Calculated properties

Calculations on the (010) surface of alpha-tin monosulfide (6.0 Å film) with PBE yield a mean NN distance of 2.510 angstrom, a z_max − z_min of the slab's atomic positions of 3.800 angstrom and a minimum interatomic distance of 2.422 angstrom.

Calculations on a 2D slab of monoclinic chromium thiophosphate [C2/m, #12] (2 layers) with rev-vdW-DF2 yield a mean NN distance of 2.115 angstrom, a thickness excluding van der Waals radii of 9.774 angstrom and a mean interlayer d-spacing of 6.111 angstrom.

With PBEsol, we obtain for the (110) surface of tetragonal HfBiZn [P4/mmm, #123] (6.8 Å film) a mean NN distance of 2.758 angstrom, a z_max − z_min of the slab's atomic positions of 6.569 angstrom and a minimum interatomic distance of 2.585 angstrom.

Calculations on the (010) surface of orthorhombic TaW3 [Cmmm, #65] (6.8 Å film) with PBEsol yield a mean NN distance of 2.709 angstrom, a z_max − z_min of the slab's atomic positions of 4.652 angstrom and a minimum interatomic distance of 2.679 angstrom.